## Sc₂CuAgSn₂ [P3m1]
DFT-r2SCAN results
DOS at E_F with SOC: 0.16 per eV per atom

## BiNb₆S₈ [P-3]
DFT-r2SCAN results
DOS at E_F with SOC: 0.20 per eV per atom

## Y6GeTe2S3 [C2/m]
DFT-r2SCAN results
DOS at E_F with SOC: 0.36 per eV per atom

## Y₂Al₃Sn₄ [Cmce]
DFT-r2SCAN results
DOS at E_F with SOC: 0.33 per eV per atom